Calculations on YAuSi in P-62m, hexagonal with r²SCAN+rVV10+SOC yield a calculated band gap E_g of 0.0 eV.
As measured, bulk LaCoGe3 (I4mm) has a band gap of 0 eV (a metal, no gap). Calculations on LaCoGe3(100) surface in I4mm, tetragonal (4.3 Å film) with r²SCAN+rVV10 yield a calculated band gap E_g of 0.0 eV.
Calculations on CaLaAgSe3(001) surface in P21/m, monoclinic (17.9 Å film) with r2SCAN yield a calculated band gap E_g of 1.3 eV.
Calculations on the (100) surface of BaIrNiAs2 in I-4m2 (10.0 Å film) with HSE06 yield a calculated band gap E_g of 0.0 eV.
Calculations on a thin (010)-oriented layer of V2FePt3 (about 11 Å thick ({110} on the underlying tetragonal axes), with Pd for the outermost Pt) with PBEsol (remark: doubtful) yield a calculated band gap E_g of 0.0 eV.
Calculations on Ag2B2SSe3(100) surface in C2, monoclinic (4.5 Å film) with r2SCAN yield a calculated band gap E_g of 1.3 eV.
With HSE06, we obtain for the (001) surface of Sc5Rh6Ga in Immm (13.3 Å film) a calculated band gap E_g of 0.0 eV.
With HSEsol, we obtain for HfNi2B2(100) surface in I4/mmm, tetragonal (8.5 Å film) a calculated band gap E_g of 0.0 eV.